Computed values

Ag2Au (I4/mmm) by AM05 → atomic volume 16.7 Å3/atom
AuCuZnAl (P4mm) by PET-OMat-S (machine-learned potential) → atomic volume 14.7 Å3/atom
Ta3Cu (Pm-3n) by PET-OMAD-S (machine-learned potential) → atomic volume 16.3 Å3/atom
ZnCd2STe2 (C222) by HSE06 → atomic volume 26.5 Å3/atom
ordered Sn0.5Ge0.3Si0.2 (Cm) by r2SCAN → atomic volume 28.1 Å3/atom
GaAsSe4 (P-42c) by PET-OMat-S+D3(BJ) (machine-learned potential) → atomic volume 28.3 Å3/atom
γ-TiAl (P4/mmm) by PBEsol → atomic volume 15.8 Å3/atom
MgGa2Se4 (P-42m) by MS2 → atomic volume 25.4 Å3/atom
ordered Sr2Cd0.5Hg0.5As2 (Cm), (001) plane strained biaxially by +0.5% by HSE06 → atomic volume 29.2 Å3/atom
ordered In0.125Ga0.375Al0.5N (R3m) by HSE06 → atomic volume 11.4 Å3/atom
Mg2Zr2Cd (I4/mmm) by PBEsol → atomic volume 21.3 Å3/atom
ordered Na0.5Li0.5AlO2 (R-3m), (1,1) superlattice by r2SCAN → atomic volume 8.7 Å3/atom
SrBiAsO6 (P312) by PBEsol → atomic volume 14.3 Å3/atom
SrYZn4 (Immm) by HSE06 → atomic volume 22.8 Å3/atom
SrBi2O4 (R-3m) by CHGNet 0.3.0+D3(BJ) (machine-learned potential) → atomic volume 18.4 Å3/atom
ordered Al0.75In0.25Te (Pm-3m) by PBEsol → atomic volume 25.6 Å3/atom